Computed values

## rutile MgF2, F 1s core level
DFT-HSE06 results
binding energy from the valence band top: 679.85 eV

## In3AlN4 (Cm), Al 2p core level, reference: aluminium, in space group 225
DFT-r2SCAN results
binding energy from the valence band top: 72.23 eV
binding energy shift: -0.47 eV
initial state part of the shift: -1.95 eV
screening part of the shift: 1.48 eV

## β-GaS (P63/mmc), S 2p core level, reference: 2H-TaS2, in space group 194
DFT-r2SCAN results
binding energy from the valence band top: 161.81 eV
binding energy shift: 1.00 eV
initial state part of the shift: 0.38 eV
screening part of the shift: 0.62 eV

## Cu2V2O7 (Fdd2), V 2p3/2 core level
DFT-HSE06 results
binding energy from the valence band top: 514.09 eV

## NbVO5 (Pnma), V 2p core level, reference: vanadium, in space group 229
DFT-r2SCAN results
binding energy from the valence band top: 514.43 eV
binding energy shift: 2.33 eV
initial state part of the shift: 0.52 eV
screening part of the shift: 1.81 eV

## Ba4P2O (Cmce), P 2p core level, reference: CoP, in space group 62
DFT-r2SCAN results
binding energy from the valence band top: 126.32 eV
binding energy shift: -3.18 eV
initial state part of the shift: -3.53 eV
screening part of the shift: 0.35 eV

## Ru2Si3 (Pbcn), Si 2p core level, reference: silicon, in space group 227
DFT-r2SCAN results
binding energy from the valence band top: 99.33 eV
binding energy shift: 0.54 eV
initial state part of the shift: 0.63 eV
screening part of the shift: -0.09 eV

## zavaritskite (BiOF), F 1s core level
DFT-HSE06 results
binding energy from the valence band top: 679.66 eV

## BaZr(BO3)2 (R-3), Ba 3d core level, reference: barium, in space group 229
DFT-r2SCAN results
binding energy from the valence band top: 778.59 eV
binding energy shift: -1.91 eV
initial state part of the shift: -4.19 eV
screening part of the shift: 2.29 eV

## pyrochlore Ca2Ta2O7, Ca 2p3/2 core level
DFT-HSE06 results
binding energy from the valence band top: 343.39 eV

## beta-Y2Si2O7, Y 3d core level, reference: yttrium, in space group 194
DFT-r2SCAN results
binding energy from the valence band top: 155.32 eV
binding energy shift: -0.48 eV
initial state part of the shift: -3.31 eV
screening part of the shift: 2.83 eV

## orthorhombic-I HfO2, O 1s core level
DFT-HSE06 results
binding energy from the valence band top: 526.50 eV